Computed values

At the r2SCAN+rVV10 level, MoO2Cl2 adsorbed on TiN(111), with a full layer of O in the places of the next N (coverage 1.08 per nm², intact) (remark: an idealized termination; a bond of the surface opens) shows a shortest bond from adsorbate O to surface Ti of 1.83 Å, a largest change in Mo-O bond length on adsorption of 0.196 Å and a largest change in Mo-Cl bond length on adsorption of 0.011 Å.
According to r2SCAN+rVV10, atomic O adsorbed on fluorinated anatase TiO2(001), with 4.7 terminal F per nm² (coverage of 0.78 × 10¹⁴ cm⁻²) (remark: the real surface's reconstruction is left out) has a shortest bond from adsorbate O to surface Ti of 1.85 Å and a shortest bond from adsorbate O to surface O of 1.43 Å.